DFT results

HSE06 hybrid DFT run on LiCa3Mg5P5S in P3m1 finished: net moment = 0.00 μB per atom
r2SCAN meta-GGA run on half-Heusler ZrNiBi finished: net moment = 0.00 μB per atom
r2SCAN, with independent particles run on Zr10Al9C16 in P6_3mc finished: film's extinction coefficient k at 248 nm = 1.58, film's refractive index n at 248 nm = 2.77
HSE06 hybrid DFT run on Rb8In27Sb19 in R3 finished: calculated least direct gap = 0.47 eV